According to RPBE, Si diffusion along the (21-31) twin boundary in hcp Ru (remark: the same calculation in r2SCAN missed its lab check) has an Arrhenius activation energy for diffusion along [-12-1-3], including any point-defect formation term of 1.94 eV, an activation energy including any defect formation (in the plane, perpendicular to [-12-1-3]) of 2.37 eV, an activation energy difference relative to bulk diffusion, along the easiest direction of -2.08 eV and a ΔQ + E_seg for the direction of lowest activation energy, with ΔQ = Qgb − Q_bulk of -3.16 eV.